{"formula": "MgMo2O4", "sg": "Fd-3m", "xc": "r2SCAN+U with independent particles and r2SCAN+U's gap", "V_d": 21.8, "IPA optical dielectric constant": 4.57, "α(589 nm) [per μm]": 0.00, "photovoltaic efficiency limit for an absorber thickness of 30 nm [%]": 0.15}